the reaction CH2C(CH)C(CH2)CH2* → CH2C(C)C(CH2)CH2* + H* on Al-terminated RuAl(100); RPBE//rev-vdW-DF2; activation barrier from the adsorbed reactant 1.63 eV
dissociation step *Al(CH₃)Cl → *AlCl + *CH₃ on the (111) facet of Mo; optB88-vdW//rev-vdW-DF2 (remark: the same calculation in rev-vdW-DF2 missed its lab check); activation barrier from the adsorbed reactant 0.40 eV
Al(N(CH₃)₂)(Me-amd) dissociation to Al(N(CH₃)₂) + Me-amd on RhAl(110) (Al/Rh-terminated, all species adsorbed), Me-amd: N,N'-dimethylacetamidinate; optB88-vdW//rev-vdW-DF2 (remark: the same calculation in rev-vdW-DF2 missed its lab check); activation barrier from the adsorbed reactant 1.19 eV
cleavage of hydrogen from surface-bound SiHF, with SiF and H both staying adsorbed, on NbSi₂(101̄2) terminated by silicon; rev-vdW-DF2 (remark: this method missed its lab check; the surface itself rearranges); activation barrier from the adsorbed reactant 0.11 eV
the reaction CH2CHC* → CHCHC* + H* on Ru(10-15); rev-vdW-DF2 (remark: this method missed its lab check); activation barrier from the adsorbed reactant 0.34 eV
Al(Me-amd)I2(ads) → AlI₂(ads) + Me-amd(ads) on NiAl(110) (Al/Ni-terminated), Me-amd: N,N'-dimethylacetamidinate; r2SCAN+rVV10//rev-vdW-DF2 (remark: the same calculation in rev-vdW-DF2 missed its lab check); activation barrier from the adsorbed reactant 0.36 eV; energy of the transition state relative to the gas-phase reactant -1.54 eV
reaction Al(iPr-amd)Cl* → Al(iPr-amd)* + Cl* on Al-terminated θ-CuAl2(001), iPr-amd: N,N'-diisopropylacetamidinate; RPBE//rev-vdW-DF2 (remark: the top lies below the separated reactants or products); activation barrier from the adsorbed reactant -0.36 eV
bond scission of adsorbed AlH₃ that gives AlH₂* and H* on nickel (111); RPBE//rev-vdW-DF2 (remark: a reactant or product has no intact minimum; further bonds break past the saddle); activation barrier from the adsorbed reactant 0.04 eV; energy of the transition state relative to the gas-phase reactant -1.65 eV